| Formula | Space group | Theory | Excess of the least direct gap over the band gap by DD-r2SCANH [eV] |
|---|---|---|---|
| tetragonal indium orthophosphate | I41/amd, No. 141 | DD-r2SCANH with spin-orbit coupling | 0.00 |
| orthorhombic KZnH3 (potassium zinc hydride) | P212121, No. 19 | DD-r2SCANH with spin-orbit coupling | 0.30 |
| trigonal YCuSe2 (yttrium copper selenide) | P3m1, No. 156 | DD-r2SCANH with spin-orbit coupling | 0.51 |
| cubic MgTiN2 (magnesium titanium nitride) | Fd-3m, No. 227 | DD-r2SCANH | 0.00 |